Calculated properties

MACE-MPA-0 (machine-learned potential) predicts that NiPt3 (Pmmm) has a mean atomic volume of 14.7 Å³ per atom.